DFT results

A surface Co atom (bonded to 9 Co, and to Si of the adsorbate; level with the adsorbate-free surface's top heavy atom) beside the adsorbed product of the step SiCl4 → SiCl3* + Cl* on bare Co(0001) (coverage 1.19 per nm²) was studied in r2SCAN+rVV10 (remark: the product may have lower forms), where its shortest bond length Co-Co equals 2.39 Å, its longest bond length Co-Co equals 2.50 Å and its bond length Co-Si (to the adsorbate) equals 2.18 Å.